## CoSnZn, slab cut parallel to the (100) plane, ~10 Å thick, indexed on the ordered crystal's axes, outermost Co replaced by Fe
r2SCAN results
remark: doubtful
net magnetic moment μ: 0.48 Bohr magnetons per atom

## MgMnSn in P4/nmm, No. 129
PBEsol results
density of states within about 0.4 eV of the Fermi energy: 0.643 states/eV per atom
spin polarization near E_F: -23.23 %
max. atomic spin moment m_s: 2.467 μB

## Ca4PSn in P4/mmm, No. 123
PBEsol results
density of states within about 0.4 eV of the Fermi energy: 0.392 states/eV per atom

## Ga2LaPdRh in I-4m2, No. 119, Li substituting for Pd, 1 of 5 replaced
r2SCAN results
unit-cell edge length a: 4.300 Å
c lattice constant: 10.36 Å
average distance from the dopant site to its 4 nearest neighbors: 2.441 Å
relative change in volume per atom: 0.239 %